| Formula | Space group | Case | Functional | Surface energy [J/m2] |
|---|---|---|---|---|
| Hf1 O4 W1 | I41md | (110) slab, 9.6 Å film | PET-OMAD-S (machine-learned potential) | 1.29 |